According to r²SCAN+U, CsPb2NpCl8 (space group P-1) has a μ_Np of 3.70 μB.
According to r2SCAN, MnCoPdGa (space group F-43m) has a μ_Mn of 3.68 μB, a μ_Co of 1.48 μB, a μ_Pd of 0.23 μB and a μ_Ga of -0.08 μB.